First-principles data

HSE06 on r2SCAN geometries gives an O atom (bonded to 1 In, 1 Ga and 1 Zn at 1.83 to 2.28 Å) in amorphous mixed oxide of indium, gallium and zinc in the atomic proportions 2:1:2 (defect-free, quenched sample 4) (remark: such values missed their lab check; a learned potential made the glass) a quadrupole coupling C_Q of ¹⁷O of 4.81 MHz.

rev-vdW-DF2 gives an ordered monolayer of the carboxylic acid C5H10O2 (R-COOH → RCOO* + H*, R = butyl, H* on a surface anion) on bare (1̄11) surface of the monoclinic polymorph of HfO₂ (4.58 molecules per nm², 2 per cell) (remark: this kind of calculation missed its lab check) a monolayer thickness (from the uncoated surface's top atom to the molecules', not counting H) of 5.5 Å.

PBE0-D3(BJ)/SMD//B3LYP-D4 with no outer waters gives the aqueous conversion of [Cu(C4H13N3)(H2O)]⁺ (roughly tetrahedral, singlet, ligand bound by 3 amine N) to [Cu(C4H13N3)(H2O)2]⁺ (seesaw, singlet, ligand bound by 2 amine N) (balanced by liquid water; ligand, in any protonation state: diethylenetriamine) (remark: not checked against measurements) a standard Gibbs energy change at 25 °C of 14.8 kJ/mol.

scalar-relativistic r2SCAN predicts that the Nb + Sb system (two neutral atoms in free space) (lowest electronic state found, the interaction energy over the bare nuclei's repulsion) (remark: not checked against measurements) has a screening function (2.4 Å apart) of -0.000190.

LAK on r2SCAN geometries predicts that an O atom (neighbours Ga at 1.90 Å (which has 5 O), Ga at 1.94 Å (5 O), Ga at 1.98 Å (5 O), Zn at 2.15 Å (5 O); 2.46 Å from the defect) at interstitial H (charge 0; as H on metal; nearest metals Zn at 1.8 Å, Ga at 2.6 Å, Ga at 2.7 Å, Ga at 2.9 Å and Zn at 3.1 Å) in amorphous In-Ga-Zn oxide (In:Ga:Zn = 2:3:1) (remark: a learned potential made the glass; this form is never the stable one in HSE06) has an isotropic ¹⁷O hyperfine coupling of -40.9 MHz, a principal ¹⁷O hyperfine value (smallest in size) of -27.0 MHz, a principal ¹⁷O hyperfine value (middle in size) of -27.2 MHz and a principal ¹⁷O hyperfine value (largest in size) of -68.4 MHz.

ωB97M-V//ωB97X-D3(BJ) predicts that the reaction of PtCl₂(CO)₂ with Si₂H₆ to form Pt(SiH₃)Cl(CO)₂ and SiH₃Cl in the gas phase has a Eckart tunneling factor at the highest transition state (100 °C) of 1, a Eckart tunneling factor at the highest transition state (200 °C) of 1, a Eckart tunneling factor at the highest transition state (300 °C) of 1 and a Eckart tunneling factor at the highest transition state (400 °C) of 1.

RPBE gives the coincidence interface of Mo(110) with O-terminated α-quartz SiO2(0001) (matched at 17:6 surface cells, rotated by 4.7°, SiO2 strained by -0.9% and -4.3%) (remark: the same calculation in r2SCAN missed its lab check; an idealized interface; the partner is strained, as a thick film wouldn't be; the partner has distorted; the bare oxygen-rich face may have a lower form) a work of adhesion of 4.91 J/m² and a work of separation (each face keeping its interfacial atoms) of 4.94 J/m².

DD-PBE0 on HSE06 geometries gives interstitial Au in β-Si3N4 in P63/m (charge 0, spin 1/2, about C3h symmetry, nucleus: Si with 4 N at 1.73 Å, 6.06 Å from the atom with the most spin, mean of 6 alike) a net spin on the atom (in its Voronoi cell) of 0.000 electrons.

transition-state theory on ωB97M-V//r2SCAN+rVV10 gives the reaction O-H* + AlMe3 → O-AlMe2* + CH4 (AlMe3 = trimethylaluminium) at a full inhibitor layer of (dimethylamino)trimethylsilane (bound by SiMe3(NMe2) + H* → SiC3H9* + C2H7N; 2.7 per nm²), less one molecule per cell, on amorphous Al2O3 with 7.2 OH per nm² (1.11 nm² cell, gas at 10 Pa) (remark: not checked against measurements; one patch of a glass that a learned potential made; the slab has a lower form; with estimated vibrations) a Arrhenius activation energy of the reaction from the adsorbed state (250 °C) of 0.29 eV, a log10 of the rate constant of the reaction from the adsorbed state in s⁻¹ (250 °C) of 10.3, a log10 of the reverse rate constant in s⁻¹ (250 °C) of -8.6, a Arrhenius activation energy of desorption of the gaseous product (250 °C) of 0.16 eV, a log10 of the rate constant of desorption of the gaseous product in s⁻¹ (250 °C) of 11.6 and a log10 of the reaction probability per collision (250 °C) of 0.0.

optB88-vdW//rev-vdW-DF2 predicts that the reaction MeCpH* → (MeCp)* + H* on Ru(0001) (MeCpH: 1-methylcyclopentadiene) (remark: not checked against measurements) has a reaction energy (each species adsorbed separately) of -0.62 eV.

transition-state theory on PBEsol with r2SCAN+rVV10's prefactor predicts that a lone Ta ad-atom on Cu(110) (remark: the same calculation in r2SCAN+rVV10 missed its lab check on barriers; the adatom is metastable, as it's lower once it enters or rearranges the surface; the prefactor is assumed, and may be tenfold off; only a scale, as the barrier is under 3 kT) has a rate per path of hopping in the easiest direction (25 °C) of 2.7e+11 s⁻¹, a rate per path of hopping in the easiest direction (100 °C) of 4.5e+11 s⁻¹, a rate per path of hopping in the easiest direction (250 °C) of 8e+11 s⁻¹ and a rate per path of hopping in the easiest direction (400 °C) of 1.1e+12 s⁻¹.

scalar-relativistic r2SCAN gives the S + Mo system (two neutral atoms in free space) (lowest electronic state found, spin-unrestricted) an expectation value of S² (1.1 Å apart) of 0.00, an expectation value of S² (1.2 Å apart) of 2.01, an expectation value of S² (1.3 Å apart) of 2.01, an expectation value of S² (1.4 Å apart) of 1.00, an expectation value of S² (1.5 Å apart) of 1.00 and an expectation value of S² (1.6 Å apart) of 1.01.

rev-vdW-DF2 gives the (100) facet of NiSi in No. 62 (outer planes as cut: Ni/Ni/Si/Si at depths of 0.0/0.1/1.0/1.7 Å, axes: 5.2 × 3.4 × 5.6 Å) (remark: not checked against measurements) a surface energy (at mid-range chemical potentials) of 2.78 J/m², a surface energy (Si-poor limit) of 2.62 J/m² and a surface energy (Si-rich limit) of 2.93 J/m².

r2SCAN+rVV10 gives the 8-formula-unit anatase TiO₂ cell containing 2 substitutional In_Ti and 2 interstitial Li_i (lowest arrangement found, stress-free, space group P1) (remark: not checked against measurements) a mean bond length of Ti of 1.943 Å, an effective coordination number of Ti of 5.5, a mean bond length of In of 2.135 Å, an effective coordination number of In of 5.9, a mean bond length of Li of 1.963 Å and an effective coordination number of Li of 4.5.

r2SCAN+rVV10 predicts that the ligand transfer F* + Al(C2H5)3 → C2H5* + AlF(C2H5)2, which hands C2H5 to a top Ga atom (originally bonded to 3 F and 2 O) on fluorinated beta-Ga₂O₃(010), 11.6 F/nm² (1.37 nm² cell) (remark: a ligand has nearly transferred in the adsorbed state; the saddle may be that of another motion; the surface is metastable, as it has a lower form) has a zero-point correction to the activation barrier (from the adsorbed state) of 0.01 eV.

transition-state theory on HSE06-D3(BJ)//r2SCAN+rVV10 gives the etch step (*Ge)(*GeH)(*Si)Si(OH) + HF(g) → (*GeH)(*Si)SiF(OH) + *GeH (HF breaking the Si-Ge back bond) on Si0.5Ge0.5(100), with OH on each dimer's Si and H on its Ge, on alternate sides of the row (at the Si that starts bonded to O at 1.66, Si at 2.36, Ge at 2.39 and Ge at 2.47 Å, whose 2.39 Å bond breaks, 1.22 nm² cell) (remark: r2SCAN+rVV10 missed its lab check on barriers; one random arrangement of the alloy) a log10 of the rate of crossing the barrier in s⁻¹ (from the gas at 1 Torr, per free site, 250 °C) of -8.6, a log10 of the rate of crossing the barrier in s⁻¹ (from the gas at 1 Torr, per free site, 600 °C) of -4.1, a log10 of the rate constant of crossing the barrier in s⁻¹ (from the adsorbed state, 25 °C) of -17.2, a log10 of the rate constant of crossing the barrier in s⁻¹ (from the adsorbed state, 250 °C) of -4.4 and a log10 of the rate constant of crossing the barrier in s⁻¹ (from the adsorbed state, 600 °C) of 2.4.

RPBE + transition-state theory with a kT/h prefactor predicts that a Ga dangling bond (backed by three N) near the interface of SiO2 on the polar faces of GaN (0.7 Å into the GaN from interface 1, the Ga face, (0001), of GaN against SiO2, total charge 0, reaction: Ga• + H2 → Ga-H + H) (remark: one path at one site in one model; the released atom ends up bonded, not free; not checked against measurements) has a log10 of the zero-point-corrected reverse rate per second (at 125 °C) of 7.8 and a log10 of the zero-point-corrected reverse rate per second (at 400 °C) of 10.1.

HSE06 at r2SCAN's lattice predicts that an oxygen–gallium defect pair (Oᵢ–Ga_In) in bixbyite In₂O₃ in No. 206 (charge +2, C1 symmetry, local vibrational mode: the highest of 2) (remark: its lab check passed, but had no case like this) has a harmonic wavenumber of 1012 cm-1.

r²SCAN gives an O atom (bonded to 1 In and 2 Ga; 2.13 Å from the defect) at an O vacancy (charge +2; the missing O was bonded to 3 In and 1 Ga; nearest metals In at 2.2 Å, Ga at 2.2 Å, In at 2.4 Å, In at 2.9 Å and Zn at 3.5 Å) in amorphous InGaZnO4 (remark: such values missed their lab check; a learned potential made the glass) a quadrupole coupling C_Q of ¹⁷O of 5.33 MHz and a field-gradient asymmetry η of 0.46.

HSE06 gives a vacancy of Ge next to interstitial O in diamond-cubic Ge in Fd-3m (at the measured lattice, charge -1, spin 1/2, about Cs symmetry, nucleus: Ge with 4 Ge at 2.45 to 2.49 Å, 4.3 Å from the atom with the most spin) (remark: probably depends on the cell's size; sensitive to the k-mesh) a net spin on the atom (in its Voronoi cell) of 0.035 electrons, a net s spin on the atom (in its PAW sphere) of 0.005 electrons, a net p spin on the atom (in its PAW sphere) of 0.014 electrons and a net d spin on the atom (in its PAW sphere) of 0.001 electrons.

ωB97X-D3(BJ) predicts that gaseous PFBr2⁻ (doublet, anion of: dibromofluorophosphine) has a harmonic wavenumber (mode 1 of 6 in ascending order) of 38 cm-1, a harmonic wavenumber (mode 2 of 6 in ascending order) of 118 cm-1, a harmonic wavenumber (mode 3 of 6 in ascending order) of 152 cm-1, a harmonic wavenumber (mode 4 of 6 in ascending order) of 168 cm-1, a harmonic wavenumber (mode 5 of 6 in ascending order) of 302 cm-1 and a harmonic wavenumber (mode 6 of 6 in ascending order) of 817 cm-1.

ωB97M-V//ωB97X-D3(BJ) predicts that gaseous PbH2 (name: lead dihydride) has a Pb 6p share of the extra electron's orbital in the relaxed anion of 100 % and a root-mean-square radius of the extra electron's orbital in the relaxed anion of 2.2 Å.

PBE0-D3(BJ) gives the gas-phase reaction Ru(cod)(CO)3 → Ru(cod)(CO)2 + CO (cod: 1,5-cyclooctadiene) a Ru-C distance to the leaving ligand in the reactant of 1.922 Å, a total Wiberg-Mayer bond order to the leaving ligand of 0.82, a relaxed force constant of the bond that breaks of 249 N/m, a Bader charge on the leaving ligand in the reactant of -0.20 e and an electronic dissociation energy to unrelaxed fragments of 190 kJ/mol.

r2SCAN + transition-state theory with r2SCAN vibrations predicts that ScSi in No. 63 (stoichiometric crystal) (remark: this method missed its lab check on diffusion in compounds; a lower path may exist) has a Arrhenius activation energy at 300 °C of the net-transport (not tracer) diffusivity of Sc (along b) of 4.99 eV, a log10 of the net-transport (not tracer) diffusivity of Sc in cm²/s at 100 °C (along b) of -66.7, a log10 of the net-transport (not tracer) diffusivity of Sc in cm²/s at 300 °C (along b) of -43.2, a log10 of the net-transport (not tracer) diffusivity of Sc in cm²/s at 400 °C (along b) of -36.7, a prefactor of the net-transport (not tracer) diffusivity of Sc (along b) of 5 cm²/s and an activation volume of the net-transport (not tracer) diffusivity of Sc (along b) of 1.45 atomic volumes.

PBE0-D3(BJ)/SMD//B3LYP-D4 gives the oxidation of the Ge–Si bond in Ge(OSiH₃)₃-SiH₃ (a cluster model of native-oxide-covered SiGe) by aqueous peracetic acid (3 further explicit waters, etchant at 1 mol/L, multistep oxidation) (remark: this method missed its lab check; the change with temperature is unreliable; ωB97M-V's barriers for Ge and SiGe are far above those from measured etch rates) a log10 of the Eyring rate per bond in s⁻¹ (80 °C, 1 mol/L of etchant) of 4.7.

r2SCAN+rVV10 gives single Li atom on freestanding monolayer 1H-MoS₂ with one Mo and its six coordinating S atoms removed (where it lands) a Bader charge of Li of 0.89 e, a Hirshfeld moment of Li of 0.06 μB, a net spin moment of 5 μB and a shortest Li-Mo distance of 3.26 Å.

harmonic transition-state theory on RPBE//rev-vdW-DF2 gives the reaction MoOF3* → MoF3* + O* on Mo(321) a log10 of the forward rate constant in s⁻¹ (200 °C) of 8.8, a log10 of the forward rate constant in s⁻¹ (300 °C) of 9.6, a log10 of the forward rate constant in s⁻¹ (400 °C) of 10.1 and a log10 of the backward rate constant in s⁻¹ (300 °C, per site at unit coverages) of 5.0.

rev-vdW-DF2//r2SCAN+rVV10 gives the reaction aniline → NHPh* + H* (by N-H scission) on bare (111) face of iridium (1.02 nm² cell) (remark: not checked against measurements) a reaction energy (from the separated reactants to the adsorbed products) of -1.80 eV.

HSE06 gives a stack of monoclinic HfO2(010) between TiN(001) electrodes with 3.7 more O per nm² (interface 2) (remark: one small model of the interface; this method failed its lab check on electron barriers) a hole barrier from the Fermi level to the oxide's VBM of 3.72 eV.

rev-vdW-DF2 predicts that O₂ on the (111) surface of nickel (remark: this method missed its lab check on binding energies) has a harmonic free energy of adsorption at 10 Pa (200 °C) of -0.47 eV, a harmonic free energy of adsorption at 10 Pa (300 °C) of -0.22 eV and a harmonic free energy of adsorption at 10 Pa (400 °C) of 0.02 eV.

GGA-PBEsol predicts that a missing ruthenium atom in B2 RuAl (remark: not checked against measurements) has an isotropic principal value of the elastic dipole (positive if it expands the crystal) of -2.6 eV.

r²SCAN gives a hydrogen–vacancy defect pair (Hᵢ–V_As) in AlAs (charge -2, Cs symmetry, local vibrational mode: the highest of 4, mainly a stretch of Al-H) a share of the mode's kinetic energy (on the defect's H) of 0.98 and an angle of the motion from a ⟨111⟩ direction (for the defect's H) of 10 degrees.